{"formula": "gaseous Nb(C9H18N)4 (C9H18N has SMILES CC(C)(C)C(=[N-])C(C)(C)C)", "case": "from the crystal with space group Pnna, 4 formula units per primitive cell", "xc": "rev-vdW-DF2", "molecular dipole moment [D]": 0.00, "average Nb-N bond distance [angstrom]": 1.943}
{"formula": "wurtzite GaN with Be on 4.17% of the cation sites and Hf on 4.17% of the cation sites", "case": "stress-free, one quasi-random Ga44Be2Hf2N48 cell, single domain", "xc": "PBEsol", "remark": "the same calculation in r2SCAN+rVV10 missed its lab check", "piezoelectric strain coefficient d33 [pm/V]": 3.1, "piezoelectric strain coefficient d31 [pm/V]": -1.6, "piezoelectric strain coefficient d15 [pm/V]": -3.1, "thin-film piezoelectric coefficient d33,f along c, substrate-clamped [pm/V]": 2.23}